DFT results

crystal, space group, system, functional, bulk modulus B0 [GPa]
NbZrB4, "Pmmm, no. 47", 1 + 1 superlattice, PBEsol, 275